We ran PBEsol on Th2B3C2 in Cmmm and found that its theoretical bandgap is 0.00 eV.

We ran r2SCAN+U on F₄Li₅O₂V in P31m (spin polarization neglected) and found that its atomic volume is 8.1 Å^3/atom.